{"compound": "carborundum (SiC)", "space_group": "F-43m, #216", "system": "Al_i at the C-terminated core of the 90° Shockley partial, Burgers vector 1/6⟨112⟩, line along ⟨110⟩, glide plane (111), core structure: glide set, with the double-period reconstruction, one defect per 12.3 Å of line", "method": "HSE06 on r2SCAN geometries", "remark": "the same calculation in r2SCAN missed its lab check in Si", "segregation energy to the dislocation with EF at VBM + 0.55 eV, sign chosen so that positive means attraction [eV]": 1.71, "segregation energy to the dislocation with EF at VBM + 2.23 eV, sign chosen so that positive means attraction [eV]": 5.02}
{"compound": "elemental silicon (Si)", "space_group": "Fd-3m, #227", "system": "substitutional Be on the Si site at the Lomer dislocation core, Burgers vector 1/2⟨110⟩, line along ⟨110⟩, glide plane (001), core structure: 5/7 ring, one defect per 15.4 Å of line", "method": "DFT-r2SCAN", "remark": "this method missed its lab check; the crystal between the cell's cores is strongly sheared", "defect–dislocation binding energy for q = -2, positive for attraction [eV]": 0.62, "defect–dislocation binding energy for q = 0, positive for attraction [eV]": 0.81}
{"compound": "indium(III) phosphide (InP)", "space_group": "F-43m, #216", "system": "Fe substituting for In at the P core of a 30° Shockley partial, Burgers vector 1/6⟨112⟩, line along ⟨110⟩, glide plane (111), core structure: glide set, with its core atoms paired along the line, one defect per 16.7 Å of line", "method": "DFT-r2SCAN", "remark": "this method missed its lab check in Si", "defect–dislocation binding energy for q = 0, positive for attraction [eV]": 0.17}